Computed values

r²SCAN+rVV10 gives the reaction C3H9Si* + H2 → C3H10Si + H* at a full inhibitor layer of (dimethylamino)trimethylsilane (bound by SiMe3(NMe2) + H* → SiC3H9* + C2H7N; 3.9 per nm²) on a-Ta2O5 (4.7 OH/nm²) (1.27 nm² supercell) (remark: one patch of a glass that a learned potential made; the slab has a lower form) a Si–H separation at the saddle point for the bond that forms of 1.82 Å, a H–O separation at the saddle point for the bond that forms of 1.12 Å, a H-H separation in the transition state, bond broken in the reaction of 1.15 Å, a dTS(Si–O) of the bond cleaved in the reaction of 1.82 Å and a minimum possible magnitude of the transition state's imaginary frequency of 1004 cm-1.
r²SCAN+rVV10 predicts that the etch step (*Si)SiHCl2 → *SiH + SiCl2(g) (SiCl2 leaving) on H-covered Si(111) with one adatom bound to each topmost Si (1.15 nm² surface cell) has a Si-H distance at the transition state (a bond that the reaction forms) of 1.84 Å, a scissile Si–H bond length in the transition structure of 1.65 Å, a scissile Si–Si bond length in the transition-state geometry of 2.36 Å and a TS imag. freq. (lower limit) of 334 cm-1.
r²SCAN+rVV10 predicts that the reaction O-SiMe2(NMe2)* → O-SiHMe2* + MeN=CH2 (β-hydride elimination; following O-H* + SiMe2(NMe2)2 → O-SiMe2(NMe2)* + HNMe2; the grafted Si is bonded to one O of the surface) on α-cristobalite SiO2(101) with 4.9 single Si-OH groups per nm² (1.63 nm² surface cell) has a TS distance between the Si and H atoms that become bonded of 1.70 Å, a TS bond length of the C–H bond that is cleaved of 1.98 Å, a TS bond length of the Si–N bond that is cleaved of 1.84 Å and a lower-bound estimate of the transition structure's imaginary frequency of 615 cm-1.